Simulation summary

Crystal, Symmetry, Case, Method, Computed band gap [eV], experiment
AlGa2LaMg, No. 119, "(100) slab, 10.8 Å thick film", HSE06, 0.00, -
Hg2MgTe5Zn2, No. 44, "(100) slab, 8.9 Å thick film", HSE06, 1.71, -
BaCaSn, No. 62, "(001) slab, 14.3 Å thick film", HSE06, 0.66, -
As2BK3, No. 15, -, HSE06, 1.97, -
Ga2Sc2Zr, No. 127, -, HSE06, 0.00, -
Al2Ca3Ge4, No. 12, "(110) slab, 11.5 Å thick film", HSE06, 0.00, -
Cr2Ni5Rh, No. 139, -, PBEsol+DMFT, 0.00, -
Ga5PAs3Sb, R3m, "(11-20) surface, 4.0 Å film", HISS, 2.39, -
Ni2PtSi3, No. 160, "(11-20) slab, 5.6 Å thick film", HSE12, 0.00, -
Al2CoTi, -, "(11-20) film, approximately 8 Å thick, indexed in the ordered unit cell, with Ge on the outermost Al sites", PBEsol, 0.00, -
MgCd2Zn2S5, Imm2, "(010) surface, 7.9 Å film", HSE06, 3.08, -
CoNiZnZr, No. 216, "(110) slab, 6.3 Å thick film", HSE06, 0.00, -
BaCuSn2, Cmcm, "(001) surface, 9.2 Å film", r2SCAN, 0.00, -
Ta2VC2, R-3m, "(11-20) surface, 7.7 Å film", HSE06, 0.00, -
AuNb8, No. 139, "(110) slab, 6.8 Å thick film", LDA, 0.00, -
Ti4CoIr3, Cmmm, -, HSE06, 0.00, -
Pd4Pt4Rh, No. 8, -, HISS, 0.00, -
AuIn4Pd, No. 123, -, HISS, 0.00, -
silicon disulfide, No. 33, "(100) slab, 11.7 Å thick film", HSE06, 2.34, -
ZrTa2Ir2Ga2, R-3m, "(10-11) surface, 7.4 Å film", LDA, 0.00, -
CuY3Zn2, No. 123, "(101) slab, 13.2 Å thick film", HSE06, 0.00, -
BaBiLiTe3, No. 11, -, HSE06, 1.76, -
Pb4Se3Te, P21/m, "(001) surface, 10.1 Å film", HSE06, 1.49, -
N2Se2Sr5, No. 12, -, GLLB-SC, 2.39, -
tellurium dioxide, No. 46, "(010) slab, 13.1 Å thick film", LDA, 2.66, bulk TeO2 (amorphous): optical gap 3.44 eV
Pt5Sc2Zn, No. 55, "(100) slab, 13.9 Å thick film", HSE06, 0.00, -
AsPdSr, No. 63, -, r2SCAN, 0.00, -
Mg3PdZn, No. 12, "(001) slab, 11.3 Å thick film", HSEsol, 0.00, -
RuSb2Y6, No. 189, -, HSE12s, 0.00, -
Au3Ca2Sr, No. 123, "(110) slab, 5.1 Å thick film", HISS, 0.00, -
Ge2SnTe6, No. 15, "(110) slab, 8.7 Å thick film", HSE06, 0.00, -
zinc oxide, No. 87, "(110) slab, 5.8 Å thick film", GW (G₀W₀@PBEsol), 4.04, bulk ZnO (P63mc): band gap 3.2 eV (300 K)